{"compound": "w-Al0.67Sc0.33N(0001) capacitor (Mo(110) electrodes, shorted, V = 0)", "system": "8 cation planes thick, ordered alloy with zigzag chains of the rarer cation, bcc Mo strained to fit the film, single domain, with 1/3 F added for each outermost cation at its top interface, polarized toward the top interface", "method": "PBEsol on r²SCAN+rVV10 geometries", "remark": "not checked against measurements; includes any change in the interface's reconstruction", "energy change from the stoichiometric interface (relative to F2 at 0 K, uncorrected) [eV per F added]": -3.52}
{"compound": "ferroelectric Pca2_1 ZrO2(001) film sandwiched between Mo(110) electrodes under short-circuit conditions", "system": "8 cation planes thick, bcc Mo strained to fit the film, abrupt single-domain model, polarization counted from cubic fluorite, with 1/2 F added for each outermost cation at its top interface, polarized away from the top interface", "method": "PBEsol with a finer k-mesh on r²SCAN+rVV10 geometries", "remark": "not checked against measurements; includes any change in the interface's reconstruction", "energy change from the stoichiometric interface (relative to F2 at 0 K, uncorrected) [eV per F added]": -3.75}
{"compound": "w-AlN(0001) capacitor (Pt(111) electrodes, shorted, V = 0)", "system": "8 cation planes thick, fcc Pt strained to fit the film, single domain, with 1/3 F added for each outermost cation at its top interface, polarized toward the top interface", "method": "PBEsol with a finer k-mesh on r²SCAN+rVV10 geometries", "remark": "not checked against measurements; an electrode reconstructed; an electrode reconstructed in the reference capacitor; includes any change in the interface's reconstruction", "energy change from the stoichiometric interface (relative to F2 at 0 K, uncorrected) [eV per F added]": -1.76}
{"compound": "ferroelectric Pca2_1 ZrO2(111) film sandwiched between Ru(0001) electrodes under short-circuit conditions", "system": "6 cation planes thick, hcp Ru strained to fit the film, abrupt single-domain model, polarization counted from cubic fluorite, with 1/2 F added for each outermost cation at its top interface, polarized away from the top interface", "method": "RPBE on r²SCAN+rVV10 geometries", "remark": "not checked against measurements; includes any change in the interface's reconstruction", "energy change from the stoichiometric interface (relative to F2 at 0 K, uncorrected) [eV per F added]": -3.00}